Simulation summary

TiCoGa₅ (P4/mbm) / r2SCAN / theoretical density 7.07 g cm⁻³ / decomposition energy (negative if stable) 138 meV per atom / energy of cohesion 3.56 eV atom⁻¹ / DOS at the Fermi level 0.41 per eV per atom
TeO₃ (P6₃/mmc) / r2SCAN / theoretical density 4.95 g cm⁻³ / decomposition energy (negative if stable) 36 meV per atom / energy of cohesion 3.60 eV atom⁻¹ [measured: TeO3 (R-3c): density = 5.07 g/cm³]
Zr (P6/mmm), spin-restricted / r2SCAN / theoretical density 6.56 g cm⁻³ / energy of cohesion 5.44 eV atom⁻¹ / DOS at the Fermi level 1.985 per eV per atom [measured: Zr (P63/mmc): density = 6.44 g/cm³ (298 K), cohesive energy = 611 kJ/mol (298 K)]
Ta₄SeS (P4/nmm) / r2SCAN+D4 / theoretical density 12.76 g cm⁻³ / decomposition energy (negative if stable) 33 meV per atom / DOS at the Fermi level 0.59 per eV per atom
K₂Zn(N₃)N (P2/m) / r2SCAN+rVV10 / theoretical density 2.41 g cm⁻³ / decomposition energy (negative if stable) 144 meV per atom / energy of cohesion 3.34 eV atom⁻¹
Hf₃NbGaGe₇ (Imm2) / r2SCAN / theoretical density 9.61 g cm⁻³ / decomposition energy (negative if stable) 29 meV per atom / energy of cohesion 5.07 eV atom⁻¹ / DOS at the Fermi level 0.22 per eV per atom
Rb2NaInAs2 (Ibam) / r2SCAN+rVV10 / theoretical density 4.15 g cm⁻³ / decomposition energy (negative if stable) -69 meV per atom / energy of cohesion 2.58 eV atom⁻¹
CdV2F12 (P21) / r2SCAN+U+rVV10 / theoretical density 3.83 g cm⁻³ / decomposition energy (negative if stable) -16 meV per atom
Ag₃Al₂V₃O₁₂ (Ia3̄d) / r2SCAN / theoretical density 5.21 g cm⁻³ / decomposition energy (negative if stable) 34 meV per atom / energy of cohesion 5.38 eV atom⁻¹
YSc₂SbO₇ (Cmcm) / r2SCAN / theoretical density 5.23 g cm⁻³ / decomposition energy (negative if stable) -9 meV per atom / energy of cohesion 6.34 eV atom⁻¹
Cu₂Ti₄O₉ (C2/m) / r2SCAN+U / theoretical density 3.80 g cm⁻³ / decomposition energy (negative if stable) 73 meV per atom
NbRh₃Pd₂ (C2/m), spin-restricted / r2SCAN / theoretical density 11.63 g cm⁻³ / energy of cohesion 5.53 eV atom⁻¹ / DOS at the Fermi level 0.841 per eV per atom
WC-type VN / LDA / theoretical density 6.61 g cm⁻³ / decomposition energy (negative if stable) -209 meV per atom / DOS at the Fermi level 0.15 per eV per atom [measured: VN (B1 rock-salt, Fm-3m): density = 6.102 g/cm³ (calculated from X-ray lattice constant)]
NaBiS₂ (P4₁2₁2) / r2SCAN+rVV10 / theoretical density 5.25 g cm⁻³ / decomposition energy (negative if stable) 18 meV per atom / energy of cohesion 3.33 eV atom⁻¹
Sc₄Zr₉S₂₄ (C2/m) / r2SCAN+rVV10 / theoretical density 3.46 g cm⁻³ / decomposition energy (negative if stable) 27 meV per atom / energy of cohesion 5.79 eV atom⁻¹
Al4SnTe4 (I-4) / r2SCAN+rVV10 / theoretical density 4.39 g cm⁻³ / decomposition energy (negative if stable) -2 meV per atom / energy of cohesion 3.56 eV atom⁻¹